Computed values

Q: What does r2SCAN+rVV10 give for a Hf atom (in C11H24HfN3; bonded to 3 N and 5 C, and to O of the surface) of reacted HfCp(NMe2)3 (turned into C11H24HfN3 (with H from the slab, on O)) on amorphous SiO2 with 4.1 OH per nm² (coverage 0.69 per nm²) (remark: one small patch, and a learned potential made the glass; the surface is metastable, as it has a lower form; other products may be lower)?
A: The min. Hf-N bond distance is 2.05 Å, the largest bonded Hf–N distance is 2.51 Å, the min. Hf-C bond distance is 2.50 Å, the largest bonded Hf–C distance is 2.52 Å, the adsorbate–substrate bond distance d(Hf–O) is 2.05 Å and the height h above the top non-H atom of the adsorbate-free slab is 1.0 Å.